Computed values

At the r²SCAN level, Co₄Ni₇Pt (space group P1̄) shows a volume scaling exponent of the magnetic moment of 0.60 and a bulk modulus −V(∂P/∂V) of 221 GPa. According to r²SCAN, Ni₆SbSe₂ (space group I4mm) has a volume scaling exponent of the magnetic moment of 2.95 and a bulk modulus −V(∂P/∂V) of 132 GPa. According to r²SCAN, tetragonal Mn₂Sb has a volume scaling exponent of the magnetic moment of 0.61 and a bulk modulus −V(∂P/∂V) of 47.9 GPa. According to r²SCAN, Ti6In2Si (space group P-62m) has a volume scaling exponent of the magnetic moment of 1.85 and a bulk modulus −V(∂P/∂V) of 104 GPa. At the r²SCAN level, La₂MnAl₃ (space group R3̄m) shows a volume scaling exponent of the magnetic moment of 0.48 and a bulk modulus −V(∂P/∂V) of 64.7 GPa. According to r²SCAN, Sr₂RuTaO₆ (space group C2/m) has a volume scaling exponent of the magnetic moment of 0.02 and a bulk modulus −V(∂P/∂V) of 185 GPa. At the r²SCAN level, FePdCu (space group C2/m) shows a volume scaling exponent of the magnetic moment of 0.36 and a bulk modulus −V(∂P/∂V) of 171 GPa. According to r²SCAN, NiPt4Cu3 (space group I4/mmm) has a volume scaling exponent of the magnetic moment of 0.57 and a bulk modulus −V(∂P/∂V) of 218 GPa.